Computed values

According to DFT (PBEsol), GeSiN₂O [Cm] has an a of 5.636 angstrom, a unit-cell edge length b of 9.110 angstrom, a unit cell dimension c of 4.994 angstrom, a mass density of 3.749 g/cm³, a mean nearest-neighbour (NN) spacing of 1.712 angstrom and an interaxial angle β in the conventional cell of 90.50 °. At the DFT (PBE) level, YTi₂Co₃Si₃ [Amm2] shows an a of 3.816 angstrom, a unit-cell edge length b of 10.95 angstrom and a unit cell dimension c of 6.109 angstrom.